Computed values

r2SCAN ΔSCF on r2SCAN+rVV10 geometries gives a C atom (in CO; bonded to O, and to 2 Ru of the surface) of reacted tricarbonyl(2,3-dimethylbutadiene)ruthenium (split into C8H10O2Ru (on Al and Ru) and CO (on Ru)) on pristine RuAl(110) (surface concentration Γ = 1.00 nm⁻²) (remark: not checked against measurements; other products may be lower) a core-level C 1s binding-energy shift (relative to C bonded to O and Ru in gaseous Ru(dmbd)(CO)3, after adding the adsorbate-free surface's work function) of -2.84 eV, an initial-state part of the C 1s shift (relative to C bonded to O and Ru in gaseous Ru(dmbd)(CO)3, after adding the adsorbate-free surface's work function) of 0.05 eV and a final-state (screening) part of the C 1s shift (relative to C bonded to O and Ru in gaseous Ru(dmbd)(CO)3, after adding the adsorbate-free surface's work function) of -2.89 eV.
HSE06 ΔSCF on r2SCAN+rVV10 geometries gives a C atom (in a molecule with no bond to the surface; bonded to 2 C and N) of intact adsorbed aniline on amorphous SiO2 with 4.1 OH per nm² (coverage 0.69 per nm²) (remark: not checked against measurements; one small patch, and a learned potential made the glass; the surface is metastable, as it has a lower form) a core-level C 1s binding-energy shift (relative to C bonded to N and 2 C in gaseous aniline) of -0.14 eV.
PBEsol ΔSCF on r2SCAN+rVV10 geometries gives a C atom (bonded to 3 H and N; one of 2 alike) of intact adsorbed HNMe2 on hydroxylated monoclinic HfO2(-111), with 2.3 terminal OH and 2.3 bridging OH per nm² (coverage 0.76 per nm²) (remark: not checked against measurements) a core-level C 1s binding-energy shift (relative to C bonded to 3 H and N in gaseous HNMe2) of -0.85 eV.
PBEsol ΔSCF on r2SCAN geometries gives the C–H complex (C$_{\mathrm{Al}}$–H$_{\mathrm{i}}$) in alpha-aluminium oxide (space group #167) (charge +2, atom: C with 3 O at 1.29 Å, part of the defect) (remark: such values missed their lab check; less sure, as charge may have moved towards the hole) a core-level C 1s binding-energy shift (relative to C on Al's site at charge +1) of 0.37 eV.
RPBE ΔSCF on r2SCAN+rVV10 geometries predicts that a C atom (bonded to H, C and S, and to O of the surface) of intact adsorbed thiophene on 0.25 ML O(hcp)/Ru(0001)-(2×2) (surface concentration Γ = 0.99 nm⁻²) (remark: not checked against measurements; partly dissociated, with a bond stretched by over 18%; a bond of the surface opens) has a core-level C 1s binding-energy shift (relative to C bonded to H, C and S in gaseous thiophene, after adding the adsorbate-free surface's work function) of 0.02 eV.
RPBE ΔSCF on r2SCAN+rVV10 geometries gives a C atom (bonded to O and Co, and to Co of the surface) of intact adsorbed CoCp(CO)2 on (111)-oriented CoSi$_2$ with a bare surface ending in the atomic planes Si, Co, Si (surface concentration Γ = 0.91 nm⁻²) (remark: not checked against measurements; partly dissociated, with a bond stretched by over 18%) a core-level C 1s binding-energy shift (relative to C bonded to O and Co in gaseous CoCp(CO)2, after adding the adsorbate-free surface's work function) of -1.82 eV.
r2SCAN ΔSCF predicts that Se on a lattice site (SeC) in C (carbon) (space group #227) (charge 0, atom: C with 3 C at 1.47 to 1.55 Å and 1 Se at 1.83 Å, 1.8 Å from the defect) (remark: such values missed their lab check) has a core-level C 1s binding-energy shift (relative to the perfect crystal) of -1.65 eV, an initial-state part of the C 1s shift (relative to the perfect crystal) of -0.60 eV and a final-state (screening) part of the C 1s shift (relative to the perfect crystal) of -1.05 eV.
r2SCAN ΔSCF on r2SCAN+rVV10 geometries gives a C atom (in C3H9Si; bonded to 3 H and Si; C-Si 1.86 Å; one of 2 alike) of the adsorbed product of the step SiMe3(NMe2) → SiMe3* + NMe2* on bare GaN(10-10) (coverage 1.01 per nm²) (remark: not checked against measurements; the product may have lower forms) a core-level C 1s binding-energy shift (relative to C bonded to 3 H and Si in gaseous SiMe3(NMe2)) of -1.08 eV, an initial-state part of the C 1s shift (relative to C bonded to 3 H and Si in gaseous SiMe3(NMe2)) of 0.25 eV and a final-state (screening) part of the C 1s shift (relative to C bonded to 3 H and Si in gaseous SiMe3(NMe2)) of -1.33 eV.
PBEsol ΔSCF on r2SCAN+rVV10 geometries predicts that a C atom (in C6H6N; bonded to H and 2 C; C-C 1.39 to 1.40 Å) of the adsorbed product of the step OH* + aniline → NHPh* + H2O on hydroxylated bixbyite Y$_2$O$_3$(111) substrate with 3.1 × 10¹⁴ bridging OH groups/cm² (surface concentration Γ = 0.52 nm⁻²) (remark: not checked against measurements; the product may have lower forms) has a core-level C 1s binding-energy shift (relative to C bonded to H and 2 C in gaseous aniline, 1.39 and 1.40 Å from its heavy neighbours) of -1.53 eV.
PBEsol ΔSCF on r2SCAN+rVV10 geometries gives a C atom (bonded to 3 H and C) of intact adsorbed EtOH on bare Ge(100), with buckled dimers (p(2×2)) (coverage 0.78 per nm²) (remark: not checked against measurements) a core-level C 1s binding-energy shift (relative to C bonded to 3 H and C in gaseous EtOH) of -0.35 eV.
PBEsol ΔSCF on r2SCAN+rVV10 geometries gives a C atom (in C6H15O3Si; bonded to 3 H and C; 5.3 Å above the adsorbate-free surface's top heavy atom; one of 2 alike) of reacted Si(OEt)4 (split into C6H15O3Si (on Ir and O) and C2H5O (on Ir)) on Ir(111), with a quarter layer of O in fcc hollows (2×2) (coverage 0.98 per nm²) (remark: not checked against measurements; other products may be lower; the hole is probably overscreened in this small cell; a charge-transfer final state, so the main line may lie higher) a core-level C 1s binding-energy shift (relative to C bonded to 3 H and C in gaseous Si(OEt)4, after adding the adsorbate-free surface's work function) of 0.64 eV.
r2SCAN ΔSCF on r2SCAN+rVV10 geometries predicts that a C atom (bonded to 3 H and N; one of 4 alike) of intact adsorbed SiH2(NMe2)2 on bare NiAl(110) (coverage 1.08 per nm²) (remark: not checked against measurements; the hole is probably overscreened in this small cell) has a core-level C 1s binding-energy shift (relative to C bonded to 3 H and N in gaseous SiH2(NMe2)2, after adding the adsorbate-free surface's work function) of -0.27 eV and a final-state (screening) part of the C 1s shift (relative to C bonded to 3 H and N in gaseous SiH2(NMe2)2, after adding the adsorbate-free surface's work function) of -1.75 eV.
r2SCAN ΔSCF predicts that C on N's site next to O on N's site in wurtzite AlN (space group P63mc) (charge 0, atom: C with 4 Al at 1.88 to 1.90 Å, part of the defect) (remark: such values missed their lab check) has a core-level C 1s binding-energy shift (relative to C on N's site at charge -1) of 0.64 eV, an initial-state part of the C 1s shift (relative to C on N's site at charge -1) of 0.64 eV and a final-state (screening) part of the C 1s shift (relative to C on N's site at charge -1) of 0.00 eV.
r2SCAN ΔSCF on r2SCAN+rVV10 geometries predicts that a C atom (bonded to 2 C and N) of intact adsorbed aniline on amorphous InGaZnO4 with 6.9 OH per nm² (coverage 0.86 per nm²) (remark: not checked against measurements; one small patch, and a learned potential made the glass; the surface is metastable, as it has a lower form) has a core-level C 1s binding-energy shift (relative to C bonded to N and 2 C in gaseous aniline) of -0.28 eV, an initial-state part of the C 1s shift (relative to C bonded to N and 2 C in gaseous aniline) of 0.88 eV and a final-state (screening) part of the C 1s shift (relative to C bonded to N and 2 C in gaseous aniline) of -1.16 eV.
r2SCAN ΔSCF on r2SCAN+rVV10 geometries predicts that a C atom (bonded to H and 2 C, and to Mo of the surface; C-C 1.44 to 1.46 Å, C-surface Mo 2.20 Å; one of 3 alike) of intact adsorbed PhSH on clean (110) surface of molybdenum (surface concentration Γ = 0.89 nm⁻²) (remark: not checked against measurements; at best metastable, as a reacted form is lower) has a core-level C 1s binding-energy shift (relative to C bonded to H and 2 C in gaseous PhSH, 1.39 and 1.39 Å from its heavy neighbours, after adding the adsorbate-free surface's work function) of -1.66 eV, an initial-state part of the C 1s shift (relative to C bonded to H and 2 C in gaseous PhSH, 1.39 and 1.39 Å from its heavy neighbours, after adding the adsorbate-free surface's work function) of 1.09 eV and a final-state (screening) part of the C 1s shift (relative to C bonded to H and 2 C in gaseous PhSH, 1.39 and 1.39 Å from its heavy neighbours, after adding the adsorbate-free surface's work function) of -2.75 eV.
r2SCAN ΔSCF on r2SCAN+rVV10 geometries gives a C atom (bonded to F, and to 3 Rh of the surface) of intact adsorbed CF on clean (111) surface of rhodium (surface concentration Γ = 1.01 nm⁻²) (remark: not checked against measurements) a core-level C 1s binding-energy shift (relative to C bonded to 4 H in gaseous CH4, after adding the adsorbate-free surface's work function) of -0.31 eV, an initial-state part of the C 1s shift (relative to C bonded to 4 H in gaseous CH4, after adding the adsorbate-free surface's work function) of 4.66 eV and a final-state (screening) part of the C 1s shift (relative to C bonded to 4 H in gaseous CH4, after adding the adsorbate-free surface's work function) of -4.97 eV.